Computed values

Ca1 Se2 (I4/mcm, tetragonal) was studied in DFT (r2SCAN), where its m* of holes parallel to the (001) plane equals 0.31 m_0 and its hole effective mass along the c axis equals 1.8 m_0.
Within DFT (r2SCAN), Br3 Li6 N1 (Ibca, orthorhombic) is found to have an a-axis hole mass m_h,a of 18 m_0 and a b-axis hole mass m_h,b of 19 m_0.
C₁₆H₂₀N₆O₈Zn (P1̄, triclinic) was studied in r²SCAN+rVV10, where its hole mass m_h at 3 degrees from [101̄] equals 11 m_0 and its hole mass m_h at 9° off the b-axis equals 36 m_0.
Within DFT (r2SCAN), C1 Fr1 N1 O1 (Ima2, orthorhombic) is found to have a b-axis hole mass m_h,b of 4.4 m_0, an a-axis hole mass m_h,a of 5.0 m_0 and a hole effective mass along the c axis of 5.3 m_0.
Within r²SCAN+U, cobaltomenite (CoSeO₃·2H₂O) is found to have a b-axis hole mass m_h,b of 13 m_0, a hole effective mass at 17° from the a axis of 15 m_0 and an effective hole mass along a direction tilted 17° from the normal to the a–b plane of 42 m_0.
Within r²SCAN+rVV10, As1 Br6 Cu1 Tl1 (C2, monoclinic) is found to have an effective hole mass along a direction tilted 9° from the normal to the a–b plane of 1.1 m_0, a b-axis hole mass m_h,b of 2.1 m_0 and a hole effective mass at 9° from the a axis of 2.3 m_0.
Within r²SCAN+rVV10, Cl6 Na1 Rb3 Tl2 (C2/m, monoclinic) is found to have a hole effective mass at 11° from the a axis of 2.9 m_0, a b-axis hole mass m_h,b of 4.5 m_0 and an effective hole mass along a direction tilted 11° from the normal to the a–b plane of 15 m_0.
Ba6Mg7F26 (Immm) was studied in DFT (r2SCAN), where its b-axis hole mass m_h,b equals 4.6 m_0 and its a-axis hole mass m_h,a equals 28 m_0.
Within DFT (r2SCAN), K3Sr(CO3)(PO4) (P21/m) is found to have a hole effective mass at 12° from the a axis of 11 m_0, a b-axis hole mass m_h,b of 33 m_0 and an effective hole mass along a direction tilted 12° from the normal to the a–b plane of 34 m_0.
Within r²SCAN+U, Cl2 La1 O2 U1 (P4mm, tetragonal) is found to have a m* of holes parallel to the (001) plane of 8.9 m_0.
Within DFT (r2SCAN), Ruddlesden-Popper Sr2ZrO4 (I4/mmm) is found to have a m* of holes parallel to the (001) plane of 2.4 m_0 and a hole effective mass along the c axis of 1.1 m_0.
Within DFT (r2SCAN), Li3 O3 Rh1 (R3̄, rhombohedral) is found to have a m* of holes parallel to the (001) plane of 3.4 m_0 and a hole effective mass along the c axis of 11 m_0.